Relaxed structures from a DFT study of these cases:
- a Ge vacancy with added H near the interface of pseudomorphic Si0.5Ge0.5 on Si(001)
- a Ge vacancy near the interface of pseudomorphic Si0.5Ge0.5 on Si(001)

They can include metastable forms and reference structures, such as a clean host or a free molecule. Learned potentials proposed many of the starting structures, and made any amorphous part.

A periodic cell (Ge59HSi180, charge -1), relaxed in HSE06:
240
Lattice="12.174 0 0 0 12.174 0 0 0 33.1968" pbc="T T T"
Ge 7.92 0.585 0.698
Si 11.601 1.806 0.685
Si 3.052 3.01 0.741
Si 6.68 4.259 0.674
Ge 10.352 5.462 0.674
Ge 1.841 6.661 0.722
Si 5.473 7.96 0.691
Ge 9.126 9.153 0.708
Ge 0.641 10.299 0.712
Si 4.279 11.565 0.733
Ge 0.038 0.008 2.127
Si 3.663 1.195 2.123
Ge 7.265 2.446 2.111
Ge 11.01 3.618 2.109
Si 2.425 4.807 2.12
Ge 6.086 6.104 2.057
Ge 9.8 7.309 2.14
Si 1.249 8.484 2.141
Si 4.911 9.756 2.103
Si 8.494 10.95 2.137
Si 1.88 0.594 3.534
Si 5.463 1.778 3.519
Ge 9.141 3.03 3.533
Si 0.643 4.243 3.531
Ge 4.244 5.467 3.507
Ge 7.912 6.717 3.537
Si 11.655 7.864 3.53
Ge 3.086 9.136 3.526
Si 6.7 10.346 3.522
Ge 10.332 11.537 3.527
Ge 4.888 3.609 4.941
Si 0.048 6.051 4.9
Si 3.689 7.295 4.926
Si 7.305 8.547 4.915
Ge 11.011 9.677 4.929
Si 2.484 10.981 4.93
Si 6.1 12.159 4.899
Ge 9.74 1.198 5.005
Ge 1.242 2.412 4.956
Ge 8.521 4.864 4.98
Si 7.86 0.6 6.336
Ge 1.875 6.654 6.318
Ge 5.52 7.874 6.34
Si 4.295 11.583 6.284
Si 11.594 1.798 6.391
Si 3.071 3.04 6.361
Si 6.706 4.207 6.362
Ge 10.424 5.457 6.367
Ge 9.141 9.056 6.35
Ge 0.662 10.383 6.369
Ge 3.679 1.201 7.749
Si 7.277 2.403 7.718
Si 11.017 3.605 7.748
Si 2.521 4.844 7.729
Ge 4.879 9.77 7.718
Ge 8.566 10.969 7.728
Si 0.024 0.017 7.798
Ge 6.167 6.017 7.819
Si 9.75 7.245 7.799
Ge 1.212 8.478 7.788
Ge 9.134 2.993 9.087
Ge 0.702 4.231 9.128
Si 10.395 11.51 9.146
Si 1.835 0.625 9.159
Si 5.505 1.856 9.153
Si 4.286 5.435 9.162
Si 8.03 6.598 9.232
Ge 3.053 9.164 9.194
Ge 6.734 10.339 9.175
Ge 11.54 7.833 9.261
Ge 9.788 1.158 10.54
Si 2.4 11.018 10.544
Ge 6.133 0.05 10.585
Si 1.266 2.416 10.563
Si 4.872 3.637 10.55
Si 0.099 5.982 10.63
Ge 3.718 7.282 10.573
Ge 7.375 8.456 10.585
Si 10.931 9.728 10.576
Ge 8.752 4.789 10.692
Ge 11.486 2.193 11.945
Si 3.049 3.091 11.947
Si 1.877 6.705 11.95
Si 7.982 0.57 12.002
Ge 6.736 4.201 11.953
Si 5.536 7.877 11.977
Si 9.195 9.049 11.999
Ge 0.543 10.503 11.952
Ge 4.218 11.625 11.953
Ge 10.824 4.951 12.273
Si 12.066 0.219 13.329
Si 3.623 1.293 13.343
Ge 1.185 8.56 13.324
Ge 4.89 9.733 13.331
Si 7.334 2.377 13.378
Si 2.417 4.904 13.353
Ge 6.08 6.054 13.414
Ge 9.806 7.095 13.352
Si 8.589 10.907 13.353
H 10.256 3.37 14.189
Si 0.395 4.453 14.476
Ge 1.765 0.697 14.707
Si 10.346 11.613 14.736
Ge 5.461 1.837 14.77
Si 4.204 5.47 14.78
Si 7.937 6.645 14.784
Ge 11.524 7.983 14.811
Ge 3.043 9.113 14.776
Ge 6.736 10.38 14.765
Si 8.993 3.025 14.892
Ge 1.064 2.623 16.013
Si 6.054 0.005 16.188
Ge 9.654 1.185 16.216
Si 4.828 3.687 16.164
Si 8.464 4.874 16.213
Ge 0.021 6.094 16.167
Si 3.639 7.275 16.18
Ge 7.318 8.488 16.174
Si 10.93 9.837 16.163
Ge 2.397 11.007 16.162
Si 11.527 1.873 17.533
Si 2.966 3.103 17.477
Si 10.317 5.481 17.541
Si 5.442 7.909 17.549
Si 7.827 0.588 17.6
Si 6.635 4.284 17.558
Si 1.837 6.723 17.577
Si 9.145 9.169 17.553
Si 0.561 10.384 17.555
Si 4.243 11.594 17.553
Si 12.15 0.048 18.898
Si 3.597 1.269 18.865
Si 7.256 2.455 18.917
Si 10.917 3.671 18.917
Si 2.421 4.888 18.916
Si 6.053 6.104 18.929
Si 9.736 7.321 18.896
Si 1.195 8.554 18.907
Si 4.839 9.751 18.901
Si 8.484 10.954 18.938
Si 1.804 0.634 20.26
Si 5.422 1.854 20.259
Si 9.093 3.058 20.274
Si 0.584 4.276 20.265
Si 4.236 5.49 20.29
Si 7.9 6.718 20.261
Si 11.552 7.925 20.27
Si 3.018 9.155 20.272
Si 6.658 10.345 20.282
Si 10.325 11.595 20.265
Si 6.049 0.018 21.616
Si 9.711 1.235 21.635
Si 1.196 2.453 21.629
Si 4.846 3.667 21.646
Si 8.5 4.89 21.629
Si 12.159 6.1 21.633
Si 3.626 7.324 21.634
Si 7.281 8.527 21.64
Si 10.939 9.76 21.62
Si 2.415 10.982 21.628
Si 7.882 0.619 22.984
Si 11.545 1.84 22.99
Si 3.019 3.056 22.998
Si 6.68 4.274 22.996
Si 10.331 5.49 22.99
Si 1.807 6.709 22.997
Si 5.457 7.918 22.997
Si 9.115 9.144 22.987
Si 0.59 10.364 22.986
Si 4.24 11.58 22.993
Si 8.502 10.968 24.348
Si 12.156 0.013 24.351
Si 3.636 1.23 24.355
Si 7.291 2.444 24.352
Si 10.943 3.665 24.354
Si 2.419 4.882 24.358
Si 6.071 6.095 24.359
Si 9.727 7.317 24.351
Si 1.2 8.537 24.352
Si 4.854 9.75 24.35
Si 1.811 0.618 25.713
Si 5.467 1.833 25.712
Si 9.121 3.047 25.714
Si 0.595 4.272 25.716
Si 4.248 5.481 25.718
Si 7.904 6.701 25.714
Si 11.552 7.923 25.715
Si 3.03 9.138 25.71
Si 6.682 10.351 25.712
Si 10.331 11.574 25.711
Si 6.079 0.004 27.071
Si 9.732 1.223 27.079
Si 1.21 2.445 27.075
Si 4.864 3.654 27.078
Si 8.515 4.872 27.076
Si 12.165 6.097 27.079
Si 3.64 7.31 27.071
Si 7.295 8.525 27.074
Si 10.944 9.749 27.076
Si 2.427 10.965 27.069
Si 7.904 0.608 28.435
Si 11.565 1.828 28.437
Si 3.04 3.046 28.437
Si 6.693 4.256 28.44
Si 10.342 5.478 28.439
Si 1.821 6.702 28.438
Si 5.47 7.907 28.429
Si 9.12 9.134 28.438
Si 0.606 10.355 28.43
Si 4.254 11.567 28.431
Si 0.013 0.004 29.797
Si 3.65 1.217 29.796
Si 7.3 2.428 29.804
Si 10.96 3.651 29.8
Si 2.439 4.874 29.798
Si 6.079 6.082 29.795
Si 9.729 7.304 29.796
Si 1.217 8.533 29.794
Si 4.868 9.735 29.783
Si 8.519 10.962 29.801
Si 11.563 7.914 31.144
Si 6.686 10.345 31.15
Si 10.361 11.568 31.148
Si 1.841 0.601 31.172
Si 5.468 1.823 31.166
Si 9.135 3.031 31.157
Si 0.623 4.249 31.157
Si 4.262 5.475 31.171
Si 7.9 6.692 31.156
Si 3.052 9.13 31.155
Si 9.777 1.214 32.52
Si 1.244 2.429 32.535
Si 4.85 3.641 32.54
Si 8.491 4.85 32.502
Si 0.012 6.087 32.486
Si 3.675 7.315 32.522
Si 7.285 8.52 32.511
Si 10.966 9.741 32.5
Si 2.482 10.952 32.532
Si 6.063 12.159 32.515

A periodic cell (Ge59HSi180, charge -1, net moment 2 μB), relaxed in HSE06:
240
Lattice="12.174 0 0 0 12.174 0 0 0 33.1968" pbc="T T T"
Ge 7.915 0.596 0.696
Si 11.598 1.818 0.681
Si 3.05 3.022 0.738
Si 6.678 4.269 0.676
Ge 10.349 5.472 0.674
Ge 1.839 6.67 0.722
Si 5.47 7.969 0.692
Ge 9.122 9.163 0.707
Ge 0.635 10.309 0.707
Si 4.275 11.574 0.731
Ge 0.034 0.021 2.12
Si 3.662 1.208 2.118
Ge 7.26 2.456 2.113
Ge 11.006 3.628 2.107
Si 2.422 4.816 2.119
Ge 6.084 6.116 2.059
Ge 9.795 7.32 2.139
Si 1.24 8.497 2.135
Si 4.904 9.767 2.101
Si 8.488 10.963 2.134
Si 1.875 0.616 3.523
Si 5.456 1.791 3.521
Ge 9.136 3.045 3.532
Si 0.637 4.259 3.529
Ge 4.239 5.479 3.506
Ge 7.908 6.736 3.54
Si 11.648 7.881 3.529
Ge 3.072 9.154 3.519
Si 6.691 10.364 3.518
Ge 10.327 11.557 3.519
Si 6.092 -0.001 4.904
Ge 4.878 3.621 4.946
Si 0.039 6.067 4.897
Si 3.668 7.311 4.913
Si 7.298 8.573 4.913
Ge 11.006 9.702 4.921
Si 2.479 11.008 4.917
Ge 9.735 1.214 5.003
Ge 1.236 2.429 4.953
Ge 8.512 4.879 4.978
Si 7.857 0.618 6.336
Ge 1.862 6.669 6.317
Ge 5.495 7.903 6.314
Ge 9.135 9.1 6.345
Si 4.281 11.603 6.285
Si 11.587 1.82 6.388
Si 3.057 3.057 6.367
Si 6.699 4.222 6.363
Ge 10.413 5.479 6.363
Ge 0.658 10.422 6.352
Si 7.277 2.416 7.72
Si 11.009 3.627 7.744
Si 2.491 4.856 7.74
Ge 4.866 9.787 7.715
Ge 8.572 11.007 7.748
Si 0.018 0.045 7.801
Ge 3.668 1.22 7.756
Ge 6.121 6.047 7.782
Si 9.737 7.283 7.776
Ge 1.211 8.521 7.757
Si 5.503 1.869 9.149
Ge 9.135 3.011 9.089
Si 1.824 0.643 9.173
Ge 0.669 4.252 9.15
Si 4.265 5.446 9.156
Si 7.971 6.665 9.166
Ge 11.537 7.894 9.211
Ge 3.043 9.168 9.193
Ge 6.721 10.368 9.167
Si 10.399 11.579 9.179
Si 4.864 3.646 10.539
Si 2.401 11.022 10.545
Ge 6.137 0.072 10.587
Ge 9.821 1.239 10.609
Si 1.251 2.43 10.587
Ge 8.639 4.86 10.584
Si 0.02 6.047 10.586
Ge 3.675 7.272 10.583
Ge 7.342 8.486 10.575
Si 10.923 9.761 10.567
Si 3.063 3.067 11.937
Ge 6.716 4.219 11.942
Si 1.818 6.664 11.946
Si 7.985 0.608 12.009
Si 5.509 7.878 11.97
Si 9.164 9.111 11.98
Ge 0.561 10.458 11.954
Ge 4.226 11.622 11.953
Ge 11.564 2.185 12.09
Ge 10.584 5.122 12.105
Si 12.108 0.148 13.349
Si 2.407 4.859 13.337
Ge 9.752 7.176 13.318
Ge 1.194 8.522 13.324
Ge 4.889 9.729 13.333
Si 3.639 1.28 13.351
Si 7.348 2.41 13.376
Ge 6.061 6.059 13.41
Si 8.583 10.945 13.353
H 10.27 3.457 14.174
Si 0.526 4.246 14.602
Ge 1.805 0.634 14.729
Si 10.365 11.582 14.742
Ge 5.482 1.834 14.77
Si 4.19 5.445 14.777
Si 7.925 6.645 14.776
Ge 11.522 7.938 14.789
Ge 3.052 9.079 14.777
Ge 6.74 10.377 14.762
Si 9.029 3.045 14.88
Ge 1.169 2.509 16.129
Ge 12.165 6.022 16.127
Si 6.072 -0.001 16.19
Ge 9.689 1.186 16.197
Si 4.839 3.671 16.169
Si 8.462 4.871 16.211
Si 3.637 7.243 16.18
Ge 7.316 8.481 16.172
Si 10.937 9.792 16.163
Ge 2.425 10.957 16.18
Si 3.037 3.058 17.543
Si 10.313 5.454 17.545
Si 5.444 7.886 17.548
Si 7.858 0.581 17.588
Si 11.544 1.833 17.561
Si 6.644 4.272 17.559
Si 1.819 6.675 17.55
Si 9.149 9.144 17.555
Si 0.569 10.35 17.556
Si 4.27 11.568 17.563
Si 12.159 0.007 18.915
Si 3.639 1.225 18.906
Si 7.272 2.438 18.914
Si 10.928 3.647 18.922
Si 2.428 4.865 18.922
Si 6.06 6.087 18.932
Si 9.743 7.3 18.9
Si 1.197 8.513 18.898
Si 4.855 9.725 18.907
Si 8.499 10.94 18.933
Si 1.816 0.608 20.27
Si 5.457 1.829 20.281
Si 9.104 3.039 20.278
Si 0.592 4.256 20.271
Si 4.242 5.477 20.294
Si 7.908 6.698 20.265
Si 11.558 7.902 20.274
Si 3.023 9.127 20.264
Si 6.675 10.326 20.283
Si 10.332 11.568 20.276
Si 9.72 1.215 21.638
Si 1.205 2.432 21.633
Si 4.856 3.65 21.648
Si 8.509 4.872 21.633
Si 12.167 6.081 21.637
Si 3.635 7.309 21.639
Si 7.295 8.509 21.642
Si 10.946 9.735 21.629
Si 2.423 10.954 21.63
Si 6.072 12.167 21.631
Si 7.898 0.601 22.995
Si 11.552 1.825 22.993
Si 3.028 3.041 22.999
Si 6.687 4.261 22.999
Si 10.338 5.475 22.994
Si 1.814 6.695 23
Si 5.466 7.906 22.998
Si 9.124 9.126 22.995
Si 0.597 10.346 22.991
Si 4.248 11.561 22.993
Si 3.643 1.214 24.354
Si 7.298 2.431 24.355
Si 10.949 3.651 24.356
Si 2.426 4.868 24.359
Si 6.078 6.084 24.361
Si 9.733 7.301 24.357
Si 1.206 8.523 24.357
Si 4.862 9.736 24.354
Si 8.514 10.952 24.356
Si 12.164 12.173 24.354
Si 1.818 0.609 25.713
Si 5.471 1.823 25.713
Si 9.125 3.038 25.717
Si 0.601 4.263 25.718
Si 4.253 5.472 25.719
Si 7.908 6.691 25.718
Si 11.558 7.913 25.72
Si 3.037 9.129 25.713
Si 6.688 10.342 25.715
Si 10.34 11.563 25.717
Si 9.737 1.215 27.081
Si 1.215 2.438 27.076
Si 4.868 3.647 27.077
Si 8.519 4.864 27.079
Si 12.169 6.089 27.081
Si 3.645 7.302 27.073
Si 7.3 8.518 27.077
Si 10.95 9.74 27.081
Si 2.432 10.958 27.07
Si 6.083 12.171 27.073
Si 7.907 0.606 28.436
Si 11.568 1.826 28.438
Si 3.043 3.044 28.437
Si 6.694 4.253 28.44
Si 10.345 5.475 28.44
Si 1.824 6.699 28.44
Si 5.473 7.904 28.43
Si 9.123 9.131 28.44
Si 0.61 10.351 28.432
Si 4.257 11.564 28.432
Si 0.015 0.003 29.798
Si 3.652 1.217 29.796
Si 7.301 2.426 29.805
Si 10.962 3.65 29.801
Si 2.441 4.873 29.798
Si 6.081 6.08 29.795
Si 9.731 7.301 29.797
Si 1.22 8.531 29.796
Si 4.869 9.733 29.783
Si 8.52 10.96 29.801
Si 11.563 7.917 31.144
Si 6.686 10.348 31.15
Si 10.36 11.572 31.147
Si 1.841 0.605 31.171
Si 5.468 1.827 31.166
Si 9.134 3.035 31.157
Si 0.623 4.253 31.157
Si 4.263 5.478 31.171
Si 7.9 6.694 31.157
Si 3.053 9.133 31.155
Si 9.775 1.22 32.518
Si 1.244 2.434 32.534
Si 4.851 3.647 32.539
Si 8.49 4.854 32.504
Si 0.011 6.091 32.486
Si 3.674 7.319 32.522
Si 7.283 8.524 32.511
Si 10.962 9.746 32.497
Si 2.481 10.957 32.529
Si 6.061 12.164 32.514

A periodic cell (Ge59HSi180, charge -2, net moment 1 μB), relaxed in HSE06:
240
Lattice="12.174 0 0 0 12.174 0 0 0 33.1968" pbc="T T T"
Ge 7.918 0.59 0.701
Si 11.6 1.81 0.685
Si 3.053 3.015 0.742
Si 6.68 4.262 0.678
Ge 10.353 5.464 0.677
Ge 1.843 6.663 0.726
Si 5.474 7.962 0.696
Ge 9.127 9.155 0.71
Ge 0.639 10.303 0.714
Si 4.278 11.567 0.736
Ge 0.036 0.014 2.128
Si 3.664 1.201 2.125
Ge 7.263 2.451 2.119
Ge 11.009 3.621 2.113
Si 2.427 4.809 2.126
Ge 6.086 6.106 2.063
Ge 9.8 7.311 2.144
Si 1.246 8.488 2.142
Si 4.908 9.759 2.108
Si 8.494 10.954 2.138
Si 1.879 0.606 3.531
Si 5.459 1.784 3.529
Ge 9.14 3.034 3.539
Si 0.642 4.249 3.536
Ge 4.245 5.468 3.516
Ge 7.912 6.721 3.544
Si 11.654 7.868 3.534
Ge 3.08 9.14 3.529
Si 6.7 10.353 3.523
Ge 10.33 11.544 3.529
Si 0.044 6.055 4.906
Si 3.677 7.296 4.93
Si 7.303 8.555 4.916
Ge 11.01 9.685 4.93
Si 2.483 10.995 4.923
Si 6.104 12.165 4.907
Ge 9.741 1.204 5.013
Ge 1.24 2.419 4.963
Ge 4.885 3.612 4.961
Ge 8.52 4.868 4.988
Si 7.863 0.61 6.349
Ge 1.867 6.652 6.332
Ge 5.511 7.882 6.332
Si 4.293 11.591 6.281
Si 11.592 1.809 6.401
Si 3.06 3.046 6.38
Si 6.71 4.208 6.378
Ge 10.421 5.461 6.376
Ge 9.136 9.071 6.351
Ge 0.663 10.404 6.361
Si 7.297 2.412 7.744
Ge 4.873 9.776 7.714
Ge 8.575 10.983 7.742
Si 0.024 0.027 7.806
Ge 3.679 1.201 7.754
Si 11.015 3.613 7.764
Si 2.487 4.838 7.763
Ge 6.147 6.029 7.812
Si 9.741 7.259 7.793
Ge 1.209 8.501 7.774
Ge 9.157 2.997 9.131
Si 1.838 0.628 9.169
Si 5.507 1.862 9.155
Ge 0.67 4.221 9.185
Si 4.274 5.433 9.164
Si 8.005 6.623 9.216
Ge 11.54 7.858 9.236
Ge 3.053 9.157 9.193
Ge 6.725 10.355 9.17
Si 10.397 11.548 9.169
Si 2.402 11.006 10.544
Ge 6.139 0.062 10.59
Ge 9.859 1.191 10.61
Si 1.234 2.376 10.603
Si 4.865 3.636 10.553
Si 0.033 6.022 10.626
Ge 3.695 7.269 10.582
Ge 7.357 8.477 10.581
Si 10.93 9.742 10.566
Ge 8.723 4.839 10.676
Si 3.047 3.062 11.938
Ge 6.725 4.223 11.947
Si 1.85 6.653 11.947
Si 7.99 0.615 11.999
Si 5.52 7.879 11.974
Si 9.161 9.141 11.986
Ge 0.57 10.419 11.958
Ge 4.222 11.619 11.952
Ge 11.545 2.175 12.12
Ge 10.686 5.144 12.284
Si 12.107 0.118 13.302
Si 3.623 1.277 13.347
Si 2.383 4.85 13.347
Ge 9.751 7.229 13.324
Ge 1.197 8.497 13.326
Ge 4.886 9.73 13.333
Si 7.329 2.405 13.373
Ge 6.06 6.061 13.417
Si 8.576 10.965 13.354
H 10.252 3.406 14.14
Si 0.355 4.333 14.45
Ge 1.77 0.656 14.711
Si 10.371 11.593 14.729
Ge 5.463 1.835 14.764
Si 4.176 5.45 14.767
Si 7.928 6.667 14.772
Ge 11.518 7.966 14.81
Ge 3.044 9.09 14.777
Ge 6.736 10.384 14.761
Si 9.009 3.041 14.869
Ge 1.1 2.593 16.028
Ge 0.011 6.037 16.119
Si 6.062 0.006 16.187
Ge 9.682 1.192 16.188
Si 4.828 3.68 16.161
Si 8.47 4.884 16.195
Si 3.635 7.254 16.179
Ge 7.311 8.492 16.176
Si 10.938 9.821 16.166
Ge 2.413 10.985 16.167
Si 11.545 1.86 17.531
Si 2.986 3.075 17.49
Si 6.644 4.284 17.542
Si 10.322 5.472 17.53
Si 5.438 7.899 17.548
Si 7.852 0.588 17.58
Si 1.815 6.7 17.552
Si 9.149 9.158 17.551
Si 0.568 10.374 17.557
Si 4.256 11.582 17.556
Si 12.156 0.037 18.9
Si 3.617 1.253 18.876
Si 7.268 2.451 18.901
Si 10.923 3.661 18.907
Si 2.422 4.876 18.904
Si 6.059 6.095 18.924
Si 9.74 7.309 18.892
Si 1.197 8.534 18.897
Si 4.845 9.739 18.903
Si 8.494 10.951 18.929
Si 1.812 0.626 20.26
Si 5.442 1.844 20.258
Si 9.101 3.051 20.267
Si 0.588 4.268 20.259
Si 4.237 5.482 20.28
Si 7.905 6.708 20.258
Si 11.556 7.915 20.266
Si 3.018 9.144 20.266
Si 6.669 10.337 20.277
Si 10.331 11.586 20.264
Si 6.062 0.009 21.616
Si 9.716 1.228 21.631
Si 1.201 2.447 21.625
Si 4.853 3.66 21.638
Si 8.506 4.881 21.625
Si 12.164 6.091 21.629
Si 3.632 7.316 21.629
Si 7.29 8.519 21.636
Si 10.944 9.75 21.619
Si 2.419 10.972 21.625
Si 7.891 0.612 22.985
Si 11.549 1.834 22.987
Si 3.026 3.05 22.993
Si 6.684 4.268 22.991
Si 10.336 5.483 22.987
Si 1.812 6.702 22.993
Si 5.462 7.913 22.992
Si 9.121 9.136 22.987
Si 0.594 10.357 22.985
Si 4.246 11.573 22.988
Si 12.16 0.008 24.349
Si 7.295 2.439 24.349
Si 9.732 7.31 24.35
Si 1.204 8.531 24.35
Si 4.859 9.745 24.347
Si 8.509 10.961 24.348
Si 3.641 1.224 24.351
Si 10.947 3.659 24.352
Si 2.425 4.876 24.354
Si 6.076 6.09 24.356
Si 1.816 0.615 25.71
Si 5.471 1.829 25.71
Si 9.124 3.043 25.713
Si 0.6 4.268 25.714
Si 4.253 5.477 25.716
Si 7.908 6.697 25.713
Si 11.556 7.919 25.714
Si 3.035 9.134 25.708
Si 6.686 10.347 25.71
Si 10.336 11.569 25.712
Si 6.082 0.001 27.07
Si 9.736 1.219 27.078
Si 1.214 2.442 27.073
Si 4.868 3.651 27.076
Si 8.518 4.868 27.075
Si 12.169 6.094 27.078
Si 3.644 7.307 27.069
Si 7.299 8.522 27.073
Si 10.949 9.745 27.076
Si 2.43 10.962 27.067
Si 7.907 0.607 28.434
Si 11.568 1.827 28.436
Si 3.043 3.045 28.436
Si 6.695 4.254 28.439
Si 10.345 5.476 28.438
Si 1.825 6.7 28.438
Si 5.473 7.906 28.429
Si 9.123 9.132 28.438
Si 0.609 10.353 28.43
Si 4.257 11.565 28.43
Si 0.015 0.003 29.798
Si 3.652 1.216 29.796
Si 7.301 2.426 29.804
Si 10.962 3.65 29.801
Si 2.442 4.874 29.798
Si 6.081 6.081 29.795
Si 9.732 7.302 29.797
Si 1.22 8.532 29.795
Si 4.87 9.734 29.783
Si 8.521 10.96 29.801
Si 11.566 7.915 31.145
Si 10.362 11.569 31.149
Si 1.842 0.602 31.172
Si 5.469 1.824 31.167
Si 9.136 3.032 31.157
Si 0.625 4.25 31.158
Si 4.264 5.476 31.171
Si 7.902 6.692 31.158
Si 3.054 9.131 31.157
Si 6.687 10.345 31.151
Si 9.776 1.216 32.521
Si 1.245 2.43 32.537
Si 4.852 3.643 32.541
Si 8.492 4.851 32.505
Si 0.014 6.087 32.488
Si 3.677 7.316 32.524
Si 7.285 8.52 32.514
Si 10.966 9.742 32.5
Si 2.483 10.954 32.533
Si 6.063 12.16 32.517
